Calculated properties

amorphous SiO2 with a surface F coverage of 4.1 nm⁻², etch step (*O)SiF3 + CH3F(g) → *OCH3 + SiF4(g) (CH3F breaking the last Si-O back bond; once the site has reacted with 1 HF), Si center with bond distances of 1.56, 1.57 and 1.57 Å to F and 1.61 Å to O before reaction, 1.61 Å bond cleaved, 1.45 nm² simulation cell / r2SCAN+rVV10 (remark: one patch of a glass that a learned potential made; one site of one small amorphous model; the surface is metastable, as it has a lower form) / Si-F distance at the transition state (a bond that the reaction forms) 1.71 Å / O-C distance at the transition state (a bond that the reaction forms) 2.23 Å / F-C distance at the transition state (a bond that the reaction breaks) 2.22 Å / Si-O distance at the transition state (a bond that the reaction breaks) 1.71 Å / lower bound on the transition state's imaginary frequency 402 cm-1